Simulation summary

We ran r2SCAN+rVV10 on monoclinic Te<sub>2</sub>S<sub>5</sub> [C2] and found that its volume is 29 Å^3/atom. We ran r2SCAN+rVV10 on BaAgSb [P63/mmc] and found that its net spin moment is 0.0 μB/atom.